Within r²SCAN+rVV10, the reaction Mo(CO)6 → Mo(CO)5* + CO* at a full inhibitor layer of ethanethiol (bound by EtSH → C2H5S* + ½ H2; 5.0 per nm²) on bare TiN(100) (1.78 nm² cell) (remark: not checked against measurements; its electronic state is in doubt) is found to have an ETS − EIS, with the adsorbed state as initial state (IS) of 2.20 eV.
Within r²SCAN+rVV10, the reaction OMe* + MoOCl4 → MoOCl4(OMe)* (bound by one of its O in the place of that OMe) on (101) surface of α-cristobalite SiO2 at a coverage of 4.9 OCH3 nm⁻² (cell footprint 1.63 nm²) (remark: this method missed its lab check on barriers; an unconfirmed saddle) is found to have an ETS − EIS, with the adsorbed state as initial state (IS) of 1.25 eV and a saddle-point energy relative to the isolated reactants of 0.52 eV.
Within ωB97M-V//r²SCAN+rVV10, the reaction C2H5O* + H2O → EtOH + OH* at a full inhibitor layer of ethanol (bound by EtOH + OH* → C2H5O* + H2O; 3.4 per nm²) on amorphous WO3 slab with a surface OH density of 4.1 per nm², modeling the native oxide on tungsten (cell footprint 1.46 nm²) (remark: r2SCAN+rVV10 missed its lab check on layers' densities and losses; a lower path may exist; one patch of a glass that a learned potential made) is found to have an ETS − EIS, with the adsorbed state as initial state (IS) of 1.58 eV and a saddle-point energy relative to the isolated reactants of 1.06 eV.
The reaction Ru(dmbd)(CO)3 → RuC9H10O3* (in which its C bonds to the surface's O; Ru(dmbd)(CO)3 = tricarbonyl(2,3-dimethylbutadiene)ruthenium) on clean, unfunctionalized surface of amorphous HfO2 (cell footprint 1.19 nm²) was studied in HSE06-D3(BJ)//r²SCAN+rVV10 (remark: r2SCAN+rVV10 missed its lab check on barriers; one patch of a glass that a learned potential made), where its ETS − EIS, with the adsorbed state as initial state (IS) equals 0.71 eV and its saddle-point energy relative to the isolated reactants equals -0.65 eV.
Within HSE06-D3(BJ)//r²SCAN+rVV10, the reaction MoO2(acac)* + H2 → MoHO2* + Hacac on amorphous MoO3 with 4.1 OH per nm² (a model of molybdenum's native oxide), carrying the product of O-H* + MoO2(acac)2 → O-MoO2(acac)* + Hacac (cell footprint 1.46 nm²) (remark: not checked against measurements; from a constrained structure, not a true saddle; one patch of a glass that a learned potential made; the precursor's own reaction is doubtful) is found to have an ETS − EIS, with the adsorbed state as initial state (IS) of 1.56 eV and a saddle-point energy relative to the isolated reactants of 1.45 eV.
The reaction MoOCl4 → MoOCl3* + Cl* on clean Ru(10-10) (cell footprint 0.92 nm²) was studied in optB88-vdW//r²SCAN+rVV10 (remark: r2SCAN+rVV10 missed its lab check on barriers; a bond of the adsorbed molecule is much longer than in the gas; its electronic state is in doubt; other bonds change too; r2SCAN+rVV10's magnetism here may be an artefact), where its ETS − EIS, with the adsorbed state as initial state (IS) equals 0.14 eV.
Within rev-vdW-DF2//r²SCAN+rVV10, the reaction Co(C5H5)(CO)* + H2 → CoH(C5H5)(CO)* + H* (with that H on an atom that held the fragment) on amorphous Si3N4 with 4.3 NH2 and 4.3 NH per nm², carrying the product of CoCp(CO)2 → Co(C5H5)(CO)* + CO (1.16 nm² cell) (remark: not checked against measurements; a spin crossing wasn't calculated; from a constrained structure, not a true saddle; its edge-sharing tetrahedra may be unusually reactive; its electronic state is in doubt; one patch of a glass that a learned potential made; the precursor's own reaction is doubtful; the slab has a lower form) is found to have an ETS − EIS, with the adsorbed state as initial state (IS) of 0.90 eV and a saddle-point energy relative to the isolated reactants of 0.80 eV.
Within RPBE//r²SCAN+rVV10, the reaction C4H11O3Si* → C4H9* + H2O3Si* at a full inhibitor layer of butyltrihydroxysilane (bound by Si(nBu)(OH)3 → SiC4H11O3* + ½ H2; 5.4 per nm²) on bare Cu(111) (1.48 nm² cell) (remark: r2SCAN+rVV10 missed its lab check on layers' densities and losses; the reference surface relaxed to a lower form) is found to have a kinetic barrier of 2.75 eV.
Within rev-vdW-DF2//r²SCAN+rVV10, the reaction Mo(PhEt)2 → Mo(PhEt)* + PhEt (Mo(PhEt)2 = bis(ethylbenzene)molybdenum) on silicon (100) surface, 2×1 dimer reconstruction, with one chlorine atom on each dimer atom (cell footprint 1.18 nm²) (remark: r2SCAN+rVV10 missed its lab check on barriers; a lower path may exist; an electron probably moves on adsorption; from a constrained structure, not a true saddle; its electronic state is in doubt) is found to have an ETS − EIS, with the adsorbed state as initial state (IS) of 2.20 eV.
The reaction C2H5O* + H2 → EtOH + H* at a full inhibitor layer of ethanol (bound by EtOH + OH* → C2H5O* + H2O; 5.7 per nm²) on wurtzite-structure (B4) CoO(0001) with 5.7 bridging OH per nm², standing in for the native oxide of cobalt (cell footprint 1.40 nm²) was studied in rev-vdW-DF2//r²SCAN+rVV10 (remark: r2SCAN+rVV10 missed its lab check on layers' densities and losses; includes a rearrangement of the surface; the reference surface relaxed to a lower form; this method nearly closes the oxide's gap), where its ETS − EIS, with the adsorbed state as initial state (IS) equals 0.56 eV.
The reaction Ru(EtCp)2 → Ru(EtCp)* + EtCp* (Ru(EtCp)2 = bis(ethylcyclopentadienyl)ruthenium) on hydroxylated wurtzite ZnO(0001), with 5.6 bridging OH per nm² (1.08 nm² cell) was studied in rev-vdW-DF2//r²SCAN+rVV10 (remark: r2SCAN+rVV10 missed its lab check on barriers; crowded by its periodic images; the polar slab has an unscreened field; the saddle covers only part of the step), where its ETS − EIS, with the adsorbed state as initial state (IS) equals 1.63 eV and its saddle-point energy relative to the isolated reactants equals 0.78 eV.
The reaction HfCl4 → HfCl3* + Cl* at a full inhibitor layer of acetic acid (bound by AcOH → C2H3O2* + ½ H2; 5.2 per nm²) on distorted cubic TaN(100), bare (cell footprint 1.54 nm²) was studied in r²SCAN+rVV10 (remark: not checked against measurements; its electronic state is in doubt; the ideal slab's distortion is peculiar to this cell), where its ETS − EIS, with the adsorbed state as initial state (IS) equals 1.59 eV.
The reaction Si-H* + GeCl4 → Si-Cl* + GeHCl3 on Si0.5Ge0.5(100)-(2×1):H (1 H per dimer atom) (cell footprint 1.22 nm²) was studied in r²SCAN+rVV10 (remark: this method missed its lab check on barriers; one random arrangement of the alloy), where its ETS − EIS, with the adsorbed state as initial state (IS) equals 1.31 eV and its saddle-point energy relative to the isolated reactants equals 0.96 eV.